Simulation summary

Crystal & Space group & System & Method & Excess volume of the cell with one added Na atom over the pristine cell [Å³] & M$_{tot}$(host cell + one Na atom) − M$_{tot}$(host cell) [μB] \\
\hline
indium aluminum nitride In$_{2}$AlN$_{3}$ & Cmc2$_{1}$ & Na at an interstitial site (Na$_{i}$) & r2SCAN & 13.4 & 0.00 \\